Calculated properties

Calculations on In substituting for Si at the 90° Si-core basal Shockley partial in hexagonal SiC (P6_3mc) (4H polytype, Burgers vector 1/3⟨1-100⟩, line along ⟨11-20⟩, glide plane (0001), core structure: glide set, with the single-period reconstruction, one defect per 12.3 Å of line) with DFT (r2SCAN) yield a distance between indium and its closest atom in the bulk, charge -1 of 2.12 Å and a net charge on the indium atom from Löwdin population analysis, for the bulk defect with total charge -1 of 0.66 e.
With DFT (r2SCAN), we obtain for an extra In atom in amorphous Zr2Al2O7 (charge +2, mean over cells' lowest sites) (remark: this method missed its lab check; a learned potential made the glass) a d_NN of In of 2.14 Å.